First-principles data

Task: estimate the HSE06 hybrid DFT result for carbon on the oxygen site neighboring niobium on the hafnium site (CO–NbHf) in monoclinic hafnium oxide (P2_1/c, No. 14) (in its lowest form at each charge) (remark: not checked against measurements).
Answer: relaxation volume (charge -2, Fermi level at the valence band top) 5.6 Å³ and relaxation volume (charge -2, Fermi level at the conduction band bottom) 5.5 Å³

Task: estimate the rev-vdW-DF2 result for Ir(MeCp)(chd) adsorbed on Ir(211) precovered with 5.5 H per nm² (1.82 nm² cell, chd: 1,3-cyclohexadiene) (remark: an adsorbate's ring lies on the surface, and has nearly left its metal).
Answer: shortest bond from adsorbate Ir to surface Ir 2.62 Å, shortest bond from adsorbate C to surface Ir 2.11 Å, longest C-C bond length within the adsorbate 1.53 Å and longest Ir-C bond length within the adsorbate 2.35 Å

Task: estimate the TASK result for O vacancy decorated with 2 H atoms near the (001) interface of monoclinic HfO2 on amorphous SiO2 (5.9 Å into the monoclinic HfO2 from interface 1) (remark: one site in one model; an unsure charge correction; its depth differs with its charge; the same calculation in HSE06 missed its lab check).
Answer: transition level above valence band of monoclinic HfO2 (-2/-4) 5.28 eV

Task: estimate the transition-state theory on rev-vdW-DF2//r²SCAN+rVV10 result for the reaction GeH3SiH3(g) → GeH2SiH3* + H* (dissociative adsorption; GeH2SiH3 goes to the Si adatom and H to the Si rest atom) at an adatom and the nearest rest atom (bare Si and bare Si) on clean Si(111)-2×2 adatom surface (1.54 nm² cell) (remark: r2SCAN+rVV10 missed its lab check on barriers).
Answer: log10 of the rate of crossing the barrier in s⁻¹ (from the gas at 1 Torr, per free site, 400 °C) 3.0, log10 of the rate of crossing the barrier in s⁻¹ (from the gas at 1 Torr, per free site, 600 °C) 2.9, log10 of the rate of crossing the barrier in s⁻¹ (from the gas at 1 Torr, per free site, 800 °C) 2.9, log10 of the rate of crossing the barrier in s⁻¹ (from the gas at 1 Torr, per free site, 1000 °C) 2.9, log10 of the rate constant of crossing the barrier in s⁻¹ (from the adsorbed state, 400 °C) 10.7 and log10 of the rate constant of crossing the barrier in s⁻¹ (from the adsorbed state, 600 °C) 11.0

Task: estimate the r²SCAN ΔSCF result for an O atom (of a hydroxyl; neighbours Zn at 2.06 Å (which has 4 O), In at 2.17 Å (5 O), In at 2.50 Å (6 O); H at 0.985 Å; 0.98 Å from the defect) at two interstitial H from a split H2 (charge 0; as one H on metal and a hydroxyl; the metals nearest to either H are Zn at 1.7 Å, Zn at 1.8 Å, Zn at 2.2 Å, In at 2.6 Å and In at 2.8 Å) in a-In–Ga–Zn–O with cation ratio In:Ga:Zn = 2:1:3 (remark: a learned potential made the glass).
Answer: core-level O 1s binding-energy shift (relative to its element's mean in the defect-free film) 1.52 eV

Task: estimate the B3LYP-D4/C-PCM result for the second transition state in the aqueous cleavage of the Zr-O bond of ZrF3-OSi(OH)3 (a cluster model of a silicate of Zr) by HF with H3O⁺ (3 further explicit waters, etchant at 1 mol/L, its parts already together, a path on which the metal first binds the new group; at this point: H transfer).
Answer: Zr-O distance (bond to the leaving group) 2.024 Å and magnitude of the imaginary frequency 111 cm-1

Task: estimate the r2SCAN meta-GGA result for an O atom (bonded to 2 Ga and 1 Zn; 3.59 Å from the defect) at an O vacancy with one H 2.5 Å away (charge -1; as H on metal; the missing O was bonded to 1 In and 2 Zn; the metals nearest to the vacant site are Zn at 1.2 Å, In at 1.9 Å, Zn at 2.8 Å, Ga at 3.1 Å and Ga at 3.4 Å) in InGaZnO4 (amorphous, low density, 5.24 g/cm³) (remark: such values missed their lab check; a learned potential made the glass; metals trap two of the electrons, and in HSE06 such forms are almost never as stable as charge +1).
Answer: quadrupole coupling C_Q of ¹⁷O 5.32 MHz and field-gradient asymmetry η 0.13

Q: What does DFT (PBEsol) give for tetragonal barium titanate (P4mm, No. 99) (tetragonal perovskite structure, in tension along [101], other stresses relaxed) (remark: not checked against measurements; in r2SCAN the structure is unstable, or nearly so, even before it's strained; the functionals may not fail in the same way; earlier instabilities weren't tested; the crystal gives way abruptly)?
A: The engineering tensile strain at the peak stress is 11.9 %.

Q: What does r2SCAN meta-GGA give for Cu on the B site in zinc-blende BN (-1 charge state with 1 unpaired e⁻) (remark: rough, as its electronic state depends on the k-points)?
A: The distance from Cu to N (the 4 nearest N) is 1.81 Å.

Task: estimate the BEEF-vdW on rev-vdW-DF2 geometries result for an ordered monolayer of the amine C8H19N (R-NH2 → RNH2*, R = octyl) on uncoated ZrN(100) substrate (4.77 molecules per nm², 1 per cell) (remark: this kind of calculation missed its lab check; such changes were mostly too negative; its size may be too small, as electrons can leak through the layer).
Answer: change in work function on coating -0.70 eV

Task: estimate the LDA on r²SCAN+rVV10 geometries result for a wurtzite Al0.67Sc0.33N(0001) film sandwiched between Ti-terminated TiN(111) electrodes under short-circuit conditions (8 cation planes thick, ordered alloy with zigzag chains of the rarer cation, rock-salt TiN strained to fit the film, single domain, with In in place of all the outermost cations at its top interface, at the bottom electrode) (remark: the same calculation in r2SCAN+rVV10 missed its lab check; the electrode is strained by up to 5.6%; an interface reacted; includes any change in the interface's bonding).
Answer: change in the electron barrier on polarization switching (pointing away from the electrode minus toward it) -0.99 eV

Task: estimate the r2SCAN meta-GGA result for an O atom (bonded to 4 Zn; 2.71 Å from the defect) at an O vacancy holding one H (charge -1; as H on metal; the missing O was bonded to 2 Ga and 2 Zn; nearest metals Zn at 1.3 Å, Ga at 1.9 Å, Ga at 2.4 Å, Zn at 2.5 Å and Zn at 2.9 Å) in a-In–Ga–Zn–O with cation ratio In:Ga:Zn = 1:1:4 (remark: not checked against measurements; a learned potential made the glass; metals trap two of the electrons, and in HSE06 such forms are almost never as stable as charge +1; without the cell's charged background, about 0.2 eV higher per unit of positive charge; with the core hole its sign may differ).
Answer: initial-state O 1s binding-energy shift (relative to its element's mean in the defect-free film) 0.06 eV and initial-state O 1s binding-energy shift (relative to the same atom without the defect) 0.06 eV

Q: What does r²SCAN on HSE06 geometries give for carbon on the nitrogen site neighboring a nitrogen antisite on the oxygen site (CN–NO) in orthorhombic disilicon dinitride oxide (Cmc2_1, No. 36) (charge -1, spin 1/2, about C1 symmetry, nucleus: Si with 3 N at 1.62 to 1.76 Å and 1 C at 1.82 Å, 1.82 Å from the atom with the most spin) (remark: the isotropic part lacks core polarization)?
A: The isotropic ²⁹Si hyperfine coupling a is 25.7 MHz and the axial ²⁹Si hyperfine coupling b (A∥ = a + 2b) is 0.79 MHz.

Task: estimate the r2SCAN meta-GGA result for (Li, Hf)-codoped AlN in the rocksalt structure (12.5% and 25% of cation sites, respectively) (stress-free, one quasi-random Al30Hf12Li6N48 cell) (remark: the same calculation in r2SCAN+rVV10 missed its lab check).
Answer: energy relative to the wurtzite phase 110.1 meV per formula unit

Q: What does optB88-vdW//rev-vdW-DF2 give for the reaction SiH3N(CH3)2* → SiH2N(CH3)2* + H* on Si-terminated TaSi2(10-12) precovered with 7.9 Br per nm² (1.53 nm² cell) (remark: the same calculation in rev-vdW-DF2 missed its lab check on clean surfaces' barriers; the layer has a lower arrangement that the search missed; the surface itself rearranges; the layer rearranges into a higher form than its reference, and a lower one may exist; may include a further rebuilding of the surface)?
A: The energy of the transition state relative to the gas-phase reactant is 0.99 eV.

Task: estimate the r²SCAN+rVV10//rev-vdW-DF2 result for the reaction Sc(Me-amd)Cp2* → Sc(cyclo[CCHCHCHCH])(Me-amd)(Cp)* + H* on Al/Sc-terminated Al3Sc(111) precovered with 15.3 Al per nm² (2.03 nm² cell, Me-amd: N,N'-dimethylacetamidinate) (remark: the same calculation in rev-vdW-DF2 missed its lab check on clean surfaces' barriers; the surface itself rearranges; the layer rearranges into a higher form than its reference, and a lower one may exist; the barrier may be too low, as DFT didn't follow the whole path; only an estimate, as no saddle converged).
Answer: activation barrier from the adsorbed reactant 0.71 eV and energy of the transition state relative to the gas-phase reactant -0.11 eV